Simulation summary

Within r²SCAN-D4//ωB97X-D3(BJ), the appearance of Cl⁺ from gaseous AlCl2 under electron impact (co-products: AlCl + 2 e⁻) (remark: not checked against measurements) is found to have a thermochemical threshold Eth(0 K) of 16.36 eV.
the gas-phase dissociative electron attachment e⁻ + SiHMe(OEt) → SiH(OEt)⁻ + CH3 was studied in ωB97M-V//ωB97X-D3(BJ) (remark: not checked against measurements), where its thermochemical threshold Eth(0 K) equals 1.86 eV.
Within PBE0-D3(BJ)//ωB97X-D3(BJ), electron-impact ion-pair formation from gas-phase CH2=CHCN giving CH2CCN⁺ and H⁻ (parent molecule: acrylonitrile) (remark: not checked against measurements) is found to have a thermochemical threshold Eth(0 K) of 13.06 eV.
Within ωB97M-V//ωB97X-D3(BJ), the gas-phase dissociative ionization e⁻ + SnMe4 → SnMe3⁺ + CH3 + 2 e⁻ (remark: not checked against measurements) is found to have a thermochemical threshold Eth(0 K) of 9.30 eV.
Within PBE0-D3(BJ)//ωB97X-D3(BJ), the gas-phase dissociative ionization e⁻ + GeH3(NH2) → GeH2(NH2)⁺ + H + 2 e⁻ (remark: not checked against measurements) is found to have a thermochemical threshold Eth(0 K) of 10.17 eV.
the reaction ReOCl3(g) + e⁻ → ReOCl2(g) + Cl⁻(g) was studied in PBE0-D3(BJ)//ωB97X-D3(BJ) (remark: not checked against measurements), where its thermochemical threshold Eth(0 K) equals -0.30 eV.
Within PBE0-D3(BJ)//ωB97X-D3(BJ), electron-impact cracking of Ga(SiH3)2 gas to Ga(SiH3)⁺ + SiH3 + 2e⁻ (remark: not checked against measurements) is found to have a thermochemical threshold Eth(0 K) of 8.85 eV.
Within r²SCAN-D4//ωB97X-D3(BJ), the gas-phase dissociative electron attachment e⁻ + SiF(OMe)3 → Si(OMe)3 + F⁻ (remark: not checked against measurements) is found to have a thermochemical threshold Eth(0 K) of 3.59 eV.
dissociative ionization of gaseous CoH(CO)2 by electron impact to give CoH(CO) + CO⁺ + 2 e⁻ was studied in PBE0-D3(BJ)//ωB97X-D3(BJ) (remark: not checked against measurements), where its thermochemical threshold Eth(0 K) equals 14.97 eV.
Within ωB97M-V//ωB97X-D3(BJ), the reaction MoHF2(g) + e⁻ → MoF2(g) + H⁻(g) (remark: not checked against measurements) is found to have a thermochemical threshold Eth(0 K) of 1.94 eV.
the gas-phase ion-pair formation e⁻ + PhNHMe → Ph⁻ + NHMe⁺ (rearranged) + e⁻ (parent molecule: N-methylaniline) was studied in CCSD(T)//ωB97X-D3(BJ) (remark: not checked against measurements), where its thermochemical threshold Eth(0 K) equals 9.11 eV.
Within ωB97M-V//ωB97X-D3(BJ), the gas-phase dissociative electron attachment e⁻ + ZrCl4(NMe3) → ZrCl3(NMe3)⁻ + Cl (remark: not checked against measurements; a ground state's spin is unsure) is found to have a thermochemical threshold Eth(0 K) of 4.02 eV.
Within B2GP-PLYP-D3(BJ)//ωB97X-D3(BJ), MoBr3⁺ formation from gas-phase MoBr4 (e⁻ + MoBr4 → MoBr3⁺ + Br + 2e⁻) (remark: not checked against measurements) is found to have a thermochemical threshold Eth(0 K) of 11.51 eV.
the reaction MgClI(g) + e⁻ → MgCl⁻(g) + I(g) was studied in r²SCAN-D4//ωB97X-D3(BJ) (remark: not checked against measurements), where its thermochemical threshold Eth(0 K) equals 1.96 eV.
Within PBE0-D3(BJ)//ωB97X-D3(BJ), the CHF2CF2⁻ + CHF2 channel of dissociative attachment to CHF2CF2CHF2 in the gas phase (parent molecule: 1,1,2,2,3,3-hexafluoropropane) (remark: not checked against measurements) is found to have a thermochemical threshold Eth(0 K) of 2.34 eV.
Within CCSD(T)//ωB97X-D3(BJ), the gas-phase dissociative ionization e⁻ + GaMe2(OH2) → GaMe2⁺ + H2O + 2 e⁻ (remark: not checked against measurements) is found to have a thermochemical threshold Eth(0 K) of 6.25 eV.
Within r²SCAN-D4//ωB97X-D3(BJ), the gas-phase ion-pair formation e⁻ + AsH(vinyl) → As(vinyl)⁺ + H⁻ + e⁻ (remark: not checked against measurements) is found to have a thermochemical threshold Eth(0 K) of 10.61 eV.
the gas-phase dissociative ionization e⁻ + SiCl2(PH3) → SiCl(PH3) + Cl⁺ + 2 e⁻ was studied in r²SCAN-D4//ωB97X-D3(BJ) (remark: not checked against measurements), where its thermochemical threshold Eth(0 K) equals 17.06 eV.
the gas-phase ion-pair formation e⁻ + SnMe2(NH2) → SnMe2⁺ + NH2⁻ + e⁻ was studied in CCSD(T)//ωB97X-D3(BJ) (remark: not checked against measurements), where its thermochemical threshold Eth(0 K) equals 9.13 eV.
the gas-phase dissociative ionization e⁻ + GeMe3(OPh) → GeMe2(OPh) + CH3⁺ + 2 e⁻ was studied in r²SCAN-D4//ωB97X-D3(BJ) (remark: not checked against measurements), where its thermochemical threshold Eth(0 K) equals 13.26 eV.
the gas-phase dissociative electron attachment e⁻ + Ru(CO)4(OH2) → Ru(CO)4⁻ + H2O was studied in r²SCAN-D4//ωB97X-D3(BJ) (remark: not checked against measurements), where its thermochemical threshold Eth(0 K) equals -1.75 eV.
the gas-phase dissociative electron attachment e⁻ + WH4 → WH3 + H⁻ was studied in CCSD(T)//ωB97X-D3(BJ) (remark: not checked against measurements), where its thermochemical threshold Eth(0 K) equals 2.18 eV.
dissociative ionization of gaseous GaH3(PH3) by electron impact to give GaH3 + PH3⁺ + 2 e⁻ was studied in PBE0-D3(BJ)//ωB97X-D3(BJ) (remark: not checked against measurements), where its thermochemical threshold Eth(0 K) equals 10.27 eV.
the gas-phase dissociative ionization e⁻ + AlH(tBu) → AlH + tBu⁺ + 2 e⁻ was studied in r²SCAN-D4//ωB97X-D3(BJ) (remark: not checked against measurements), where its thermochemical threshold Eth(0 K) equals 8.25 eV.
the gas-phase dissociative ionization e⁻ + AlF3(PMe3) → AlF2(PMe3)⁺ + F + 2 e⁻ was studied in PBE0-D3(BJ)//ωB97X-D3(BJ) (remark: not checked against measurements), where its thermochemical threshold Eth(0 K) equals 12.46 eV.
Within CCSD(T)//ωB97X-D3(BJ), F⁻ formation from gaseous FeOF by electron-induced ion-pair dissociation, leaving FeO⁺ (remark: not checked against measurements; some of this molecule's thresholds have a large triples correction; a ground state's spin is unsure) is found to have a thermochemical threshold Eth(0 K) of 10.38 eV.
the gas-phase dissociative ionization e⁻ + HfCl2(OH)2 → HfCl2(OH) + OH⁺ + 2 e⁻ was studied in ωB97M-V//ωB97X-D3(BJ) (remark: not checked against measurements), where its thermochemical threshold Eth(0 K) equals 18.72 eV.
the reaction CFCl2(g) + e⁻ → CCl2⁻(g) + F(g) was studied in r²SCAN-D4//ωB97X-D3(BJ) (remark: not checked against measurements), where its thermochemical threshold Eth(0 K) equals 2.62 eV.
the gas-phase dissociative electron attachment e⁻ + Ru(CNMe) → Ru + CNMe⁻ (as loosely held pieces) (CNMe: methyl isocyanide) was studied in ωB97M-V//ωB97X-D3(BJ) (remark: not checked against measurements; an atom's spin-orbit lowering may be too small), where its thermochemical threshold Eth(0 K) equals 1.97 eV.
the gas-phase dissociative ionization e⁻ + SiMe2(OH)2 → SiMe2(OH) + OH⁺ + 2 e⁻ was studied in r²SCAN-D4//ωB97X-D3(BJ) (remark: not checked against measurements), where its thermochemical threshold Eth(0 K) equals 18.50 eV.
Within B2GP-PLYP-D3(BJ)//ωB97X-D3(BJ), the reaction RhI4(g) + e⁻ → RhI3⁻(g) + I(g) (remark: not checked against measurements; a ground state's spin is unsure) is found to have a thermochemical threshold Eth(0 K) of -1.69 eV.
the gas-phase ion-pair formation e⁻ + SiH2(OSiMe3) → SiH2⁻ + OSiMe3⁺ (rearranged) + e⁻ was studied in PBE0-D3(BJ)//ωB97X-D3(BJ) (remark: not checked against measurements), where its thermochemical threshold Eth(0 K) equals 9.33 eV.